DFT results

low-density amorphous structure of InGaZnO4 at 4.75 grams per cubic centimetre, H atom (of a hydroxyl; nearest O at 0.996 and 1.74 Å; its O has Zn at 2.12 Å (which has 4 O), Zn at 2.13 Å (4 O), In at 2.21 Å (6 O)) at interstitial H (charge +1; as a hydroxyl; nearest metals Zn at 2.5 Å, In at 2.6 Å, Zn at 2.6 Å, In at 2.8 Å and In at 3.0 Å)
functional: LAK on r2SCAN geometries
remark: such values missed their lab check, which had only other elements; a learned potential made the glass
quadrupolar coupling C_Q(²H): 0.202 MHz
quadrupole asymmetry parameter η: 0.06